Simulation summary

According to PBEsol on rescaled r²SCAN geometries, a freestanding (010) thin film (t = 1.17 nm) of NiSi (nickel monosilicide) (Pnma) (7 atomic layers, with 3.5 F atoms/nm² adsorbed in an ordered layer on the top face, 300 K, current along [001]) (remark: not checked against measurements) has a ballistic conductance per width G/W at -0.2 eV relative to the Fermi level of 5.72 G₀/nm, a ballistic conductance per width G/W at -0.1 eV relative to the Fermi level of 6.15 G₀/nm, a ballistic conductance per width G/W at +0.1 eV relative to the Fermi level of 6.34 G₀/nm and a ballistic conductance per width G/W at +0.2 eV relative to the Fermi level of 5.55 G₀/nm.

According to PBEsol + non-self-consistent spin-orbit coupling on rescaled r²SCAN geometries, a freestanding (111) thin film (t = 0.95 nm) of Au (gold) (Fm-3m) (4 atomic layers, 300 K, current along [1-21]) (remark: not checked against measurements) has a ballistic conductance per unit width of 10.7 G₀/nm, a ballistic conductance per unit cross-sectional area of 0.880 ×10¹⁵ S/m², a Sharvin conductance per unit area relative to the bulk value of 0.996 and a conductivity relative to bulk at the same constant relaxation time of 1.01.

According to DFT (r2SCAN), a freestanding (0001) thin film (t = 2.99 nm) of Ru (ruthenium) (P63/mmc) (14 atomic layers, with 7.9 O atoms/nm² adsorbed in an ordered layer on the top face, 300 K, current along [1-100]) (remark: not checked against measurements; a slightly lower magnetic state may exist) has a ballistic conductance per width G/W at -0.2 eV relative to the Fermi level of 51.0 G₀/nm, a ballistic conductance per width G/W at -0.1 eV relative to the Fermi level of 50.3 G₀/nm, a ballistic conductance per width G/W at +0.1 eV relative to the Fermi level of 51.9 G₀/nm and a ballistic conductance per width G/W at +0.2 eV relative to the Fermi level of 52.5 G₀/nm.

According to PBEsol + non-self-consistent spin-orbit coupling on rescaled r²SCAN geometries, a freestanding (100) thin film (t = 1.16 nm) of Ir (iridium) (Fm-3m) (6 atomic layers, with 6.7 Cl atoms/nm² adsorbed in an ordered layer on the top face, 300 K, current along [001]) (remark: not checked against measurements) has a ballistic conductance per width G/W at -0.2 eV relative to the Fermi level of 18.7 G₀/nm, a ballistic conductance per width G/W at -0.1 eV relative to the Fermi level of 18.2 G₀/nm, a ballistic conductance per width G/W at +0.1 eV relative to the Fermi level of 17.6 G₀/nm and a ballistic conductance per width G/W at +0.2 eV relative to the Fermi level of 17.5 G₀/nm.

According to DFT (r2SCAN), a freestanding (110) thin film (t = 1.03 nm) of PtAl (P213) (18 atomic layers, both faces Al-terminated and cut 0.65 Å above the next Al/Pt layer, 300 K, current along [001]) (remark: not checked against measurements) has a ballistic conductance per unit width of 5.00 G₀/nm, a ballistic conductance per unit cross-sectional area of 0.375 ×10¹⁵ S/m², a Sharvin conductance per unit area relative to the bulk value of 1.85 and a conductivity relative to bulk at the same constant relaxation time of 1.48.

According to PBEsol + non-self-consistent spin-orbit coupling on rescaled r²SCAN geometries, a freestanding (101) thin film (t = 2.96 nm) of MoSi2 (molybdenum disilicide) (I4/mmm) (30 atomic layers, both faces Si-terminated and cut 0.99 Å above the next Mo layer, 300 K, current along [010]) (remark: not checked against measurements) has a ballistic conductance per unit width of 10.2 G₀/nm, a ballistic conductance per unit cross-sectional area of 0.266 ×10¹⁵ S/m², a Sharvin conductance per unit area relative to the bulk value of 2.28 and a conductivity relative to bulk at the same constant relaxation time of 1.58.

According to DFT (r2SCAN), a free-standing 1.05 nm thick (110) film of RuAl (Pm-3m) (5 atomic layers, 300 K, current along [001]) (remark: not checked against measurements; magnetic here, unlike the bulk, perhaps spuriously; functionals differ widely on its moments) has a ballistic conductance per width G/W at -0.2 eV relative to the Fermi level of 16.4 G₀/nm, a ballistic conductance per width G/W at -0.1 eV relative to the Fermi level of 15.6 G₀/nm, a ballistic conductance per width G/W at +0.1 eV relative to the Fermi level of 13.6 G₀/nm and a ballistic conductance per width G/W at +0.2 eV relative to the Fermi level of 12.4 G₀/nm.

At the PBEsol on rescaled r²SCAN geometries level, a free-standing 1.88 nm thick (110) film of CoSi2 (Fm-3m) (10 atomic layers, 300 K, current along [001]) (remark: not checked against measurements) shows a ballistic conductance per width G/W at -0.2 eV relative to the Fermi level of 12.6 G₀/nm, a ballistic conductance per width G/W at -0.1 eV relative to the Fermi level of 11.7 G₀/nm, a ballistic conductance per width G/W at +0.1 eV relative to the Fermi level of 12.1 G₀/nm and a ballistic conductance per width G/W at +0.2 eV relative to the Fermi level of 13.1 G₀/nm.

At the PBEsol on rescaled r²SCAN geometries level, a free-standing 1.11 nm thick (100) film of W (Im-3m) (7 atomic layers, 300 K, current along [011]) (remark: not checked against measurements; the relaxation wasn't fully converged; functionals differ widely on its moments) shows a ballistic conductance per unit width of 13.7 G₀/nm, a ballistic conductance per unit cross-sectional area of 0.960 ×10¹⁵ S/m², a Sharvin conductance per unit area relative to the bulk value of 1.06 and a conductivity relative to bulk at the same constant relaxation time of 0.512.

According to PBEsol on rescaled r²SCAN geometries, a free-standing 0.76 nm thick (110) film of Cu (Fm-3m) (6 atomic layers, with 5.5 N atoms/nm² adsorbed in an ordered layer on the top face, 300 K, current along [1-10]) (remark: not checked against measurements) has a ballistic conductance per width G/W at -0.2 eV relative to the Fermi level of 6.19 G₀/nm, a ballistic conductance per width G/W at -0.1 eV relative to the Fermi level of 5.13 G₀/nm, a ballistic conductance per width G/W at +0.1 eV relative to the Fermi level of 4.82 G₀/nm and a ballistic conductance per width G/W at +0.2 eV relative to the Fermi level of 6.30 G₀/nm.

According to PBEsol + non-self-consistent spin-orbit coupling on rescaled r²SCAN geometries, a freestanding (100) thin film (t = 1.21 nm) of TaAs (tantalum arsenide) (I41md) (7 atomic layers, 300 K, current along [001]) (remark: not checked against measurements; functionals differ widely on its moments) has a ballistic conductance per unit width of 1.57 G₀/nm, a ballistic conductance per unit cross-sectional area of 0.102 ×10¹⁵ S/m², a Sharvin conductance per unit area relative to the bulk value of 5.21 and a conductivity relative to bulk at the same constant relaxation time of 2.80.

At the DFT-PBEsol level, a freestanding (111) thin film (t = 2.94 nm) of Pt (platinum) (Fm-3m) (13 atomic layers, 300 K, current along [10-1]) (remark: not checked against measurements) shows a ballistic conductance per width G/W at -0.2 eV relative to the Fermi level of 71.6 G₀/nm, a ballistic conductance per width G/W at -0.1 eV relative to the Fermi level of 74.1 G₀/nm, a ballistic conductance per width G/W at +0.1 eV relative to the Fermi level of 59.7 G₀/nm and a ballistic conductance per width G/W at +0.2 eV relative to the Fermi level of 51.6 G₀/nm.

At the PBEsol + non-self-consistent spin-orbit coupling on rescaled r²SCAN geometries level, a freestanding (10-10) thin film (t = 0.56 nm) of MoP (molybdenum phosphide) (P-6m2) (4 atomic layers, unlike faces with the top one P-terminated, 300 K, current along [1-210]) (remark: not checked against measurements) shows a ballistic conductance per width G/W at -0.2 eV relative to the Fermi level of 4.47 G₀/nm, a ballistic conductance per width G/W at -0.1 eV relative to the Fermi level of 4.07 G₀/nm, a ballistic conductance per width G/W at +0.1 eV relative to the Fermi level of 4.04 G₀/nm and a ballistic conductance per width G/W at +0.2 eV relative to the Fermi level of 4.45 G₀/nm.

At the DFT (r2SCAN) level, a freestanding (111) thin film (t = 1.37 nm) of Mo (molybdenum) (Im-3m) (15 atomic layers, 300 K, current along [1-21]) (remark: not checked against measurements) shows a ballistic conductance per width G/W at -0.2 eV relative to the Fermi level of 10.8 G₀/nm, a ballistic conductance per width G/W at -0.1 eV relative to the Fermi level of 8.71 G₀/nm, a ballistic conductance per width G/W at +0.1 eV relative to the Fermi level of 7.54 G₀/nm and a ballistic conductance per width G/W at +0.2 eV relative to the Fermi level of 6.98 G₀/nm.

According to DFT (r2SCAN), a freestanding (111) thin film (t = 3.11 nm) of NiSi2 (nickel disilicide) (Fm-3m) (30 atomic layers, both faces Si-terminated and cut 0.78 Å above the next Ni layer, 300 K, current along [1-21]) (remark: not checked against measurements) has a ballistic conductance per width G/W at -0.2 eV relative to the Fermi level of 16.1 G₀/nm, a ballistic conductance per width G/W at -0.1 eV relative to the Fermi level of 17.7 G₀/nm, a ballistic conductance per width G/W at +0.1 eV relative to the Fermi level of 19.5 G₀/nm and a ballistic conductance per width G/W at +0.2 eV relative to the Fermi level of 20.8 G₀/nm.

According to PBEsol on rescaled r²SCAN geometries, a freestanding (100) thin film (t = 1.12 nm) of PtSi (platinum silicide) (Pnma) (16 atomic layers, both faces Si-terminated and cut 0.96 Å above the next Pt layer, 300 K, current along [001]) (remark: not checked against measurements) has a ballistic conductance per width G/W at -0.2 eV relative to the Fermi level of 4.05 G₀/nm, a ballistic conductance per width G/W at -0.1 eV relative to the Fermi level of 3.53 G₀/nm, a ballistic conductance per width G/W at +0.1 eV relative to the Fermi level of 4.53 G₀/nm and a ballistic conductance per width G/W at +0.2 eV relative to the Fermi level of 6.44 G₀/nm.

According to PBEsol on rescaled r²SCAN geometries, a freestanding (001) thin film (t = 1.18 nm) of NbAs (niobium arsenide) (I41md) (8 atomic layers, unlike faces with the top one Nb-terminated, with 8.3 F atoms/nm² adsorbed in an ordered layer on the top face, 300 K, current along the more conductive in-plane <100> axis) (remark: not checked against measurements) has a ballistic conductance per unit width of 8.17 G₀/nm, a ballistic conductance per unit cross-sectional area of 0.542 ×10¹⁵ S/m², a Sharvin conductance per unit area relative to the bulk value of 9.97, a conductivity relative to bulk at the same constant relaxation time of 7.96 and a ballistic conductance normalized to the clean-film value in the same crystallographic direction of 1.32.

At the RPBE on rescaled r²SCAN geometries level, a freestanding (010) thin film (t = 1.85 nm) of TiSi2 (titanium disilicide) (Fddd) (with a the shortest axis and c the longest, 27 atomic layers, both faces Si-terminated and cut 0.72 Å above the next Ti layer, 300 K, current along [100]) (remark: not checked against measurements) shows a ballistic conductance per width G/W at -0.2 eV relative to the Fermi level of 14.9 G₀/nm, a ballistic conductance per width G/W at -0.1 eV relative to the Fermi level of 14.1 G₀/nm, a ballistic conductance per width G/W at +0.1 eV relative to the Fermi level of 11.6 G₀/nm and a ballistic conductance per width G/W at +0.2 eV relative to the Fermi level of 10.7 G₀/nm.

At the RPBE on rescaled r²SCAN geometries level, a freestanding (100) thin film (t = 0.4 nm) of Al (aluminum) (Fm-3m) (2 atomic layers, 300 K, current along [011]) (remark: not checked against measurements) shows a ballistic conductance per width G/W at -0.2 eV relative to the Fermi level of 8.15 G₀/nm, a ballistic conductance per width G/W at -0.1 eV relative to the Fermi level of 8.17 G₀/nm, a ballistic conductance per width G/W at +0.1 eV relative to the Fermi level of 8.75 G₀/nm and a ballistic conductance per width G/W at +0.2 eV relative to the Fermi level of 9.29 G₀/nm.

According to DFT (r2SCAN), a free-standing 0.64 nm thick (110) film of IrAl (Pm-3m) (3 atomic layers, with 7.9 F atoms/nm² adsorbed in an ordered layer on the top face, 300 K, current along [001]) (remark: not checked against measurements) has a ballistic conductance per unit width of 7.06 G₀/nm, a ballistic conductance per unit cross-sectional area of 0.862 ×10¹⁵ S/m², a Sharvin conductance per unit area relative to the bulk value of 2.67, a conductivity relative to bulk at the same constant relaxation time of 2.35 and a ballistic conductance normalized to the clean-film value in the same crystallographic direction of 0.806.

According to RPBE on rescaled r²SCAN geometries, a freestanding (112) thin film (t = 1.14 nm) of Al3Ti (titanium trialuminide) (I4/mmm) (D022 structure, 5 atomic layers, 300 K, current along [11-1]) (remark: not checked against measurements; functionals differ widely on its moments) has a ballistic conductance per unit width of 6.80 G₀/nm, a ballistic conductance per unit cross-sectional area of 0.455 ×10¹⁵ S/m², a Sharvin conductance per unit area relative to the bulk value of 0.906 and a conductivity relative to bulk at the same constant relaxation time of 0.612.

At the DFT (r2SCAN) level, a free-standing 0.49 nm thick (110) film of ZrN (Fm-3m) (3 atomic layers, 300 K, current along [1-10]) (remark: not checked against measurements; magnetic here, unlike the bulk, perhaps spuriously) shows a ballistic conductance per width G/W at -0.2 eV relative to the Fermi level of 5.08 G₀/nm, a ballistic conductance per width G/W at -0.1 eV relative to the Fermi level of 5.44 G₀/nm, a ballistic conductance per width G/W at +0.1 eV relative to the Fermi level of 4.97 G₀/nm and a ballistic conductance per width G/W at +0.2 eV relative to the Fermi level of 5.05 G₀/nm.

According to PBEsol on rescaled r²SCAN geometries, a freestanding (111) thin film (t = 0.71 nm) of Al3Sc (scandium trialuminide) (Pm-3m) (3 atomic layers, 300 K, current along [1-21]) (remark: not checked against measurements) has a ballistic conductance per width G/W at -0.2 eV relative to the Fermi level of 4.77 G₀/nm, a ballistic conductance per width G/W at -0.1 eV relative to the Fermi level of 2.66 G₀/nm, a ballistic conductance per width G/W at +0.1 eV relative to the Fermi level of 4.52 G₀/nm and a ballistic conductance per width G/W at +0.2 eV relative to the Fermi level of 5.14 G₀/nm.

At the DFT-PBEsol level, a freestanding (111) thin film (t = 0.8 nm) of Co (cobalt) (Fm-3m) (4 atomic layers, 300 K, current along [1-21]) (remark: not checked against measurements; a lower magnetic state may have been missed) shows a ballistic conductance per unit width of 12.7 G₀/nm, a ballistic conductance per unit cross-sectional area of 1.23 ×10¹⁵ S/m², a Sharvin conductance per unit area relative to the bulk value of 0.734, a conductivity relative to bulk at the same constant relaxation time of 0.892 and a percentage of ballistic conductance carried by majority-spin electrons of 42 %.